At the r²SCAN level, ordered CoGa0.2Al0.8(110) [P4/mmm, No. 123] (t_film = 4.0 Å) shows a work function of 4.56 eV. According to SevenNet-0 (machine-learned potential), YTlSSe [P63mc] (remark: without LO-TO splitting) has a highest phonon wavenumber at q = 0 (without LO–TO splitting) of 250 cm^-1. According to PBEsol, Ag3AuSe2 [R32, No. 155] has a density of states within about 0.4 eV of the Fermi energy of 0.096 states/eV per atom. According to r2SCAN+SOC, Hf2Mo3Si4 [P21/c] has a formation energy of -0.67 eV/atom.